Calculated properties

Q: What does vdW-DF-cx give for a two-dimensional (2D) nanosheet of YLuCl<sub>6</sub> [C2, #5] (1 monolayer)?
A: The theoretical minimum vertical band gap is 4.942 eV.

Q: What does r2SCAN+D3(BJ) give for a (11-20) slab of Al<sub>2</sub>PSb [R3m, #160] (film thickness 18.5 Å)?
A: The E<sub>vac</sub> − E<sub>CBM</sub> is 4.3 eV.

When TiO2 (P42/mnm) is measured, the smallest direct gap is 3.2 eV (rutile).
Q: What does HSE06 give for rutile titanium(IV) oxide?
A: The theoretical minimum vertical band gap is 3.330 eV.

Q: What does PBEsol give for a (11-20) slab of HfMoN<sub>2</sub> [P-6m2, #187] (film thickness 4.5 Å)?
A: The specific surface energy is 1.8 J/m2.